{"compound": "TiCrSiC3", "space_group": "P3m1, #156", "system": "using the WTiSiC3 cell parameters", "method": "PET-OMat-S (machine-learned potential)", "elastic constant C44 [GPa]": 34.55, "Poisson's ratio (Hill average)": 0.297}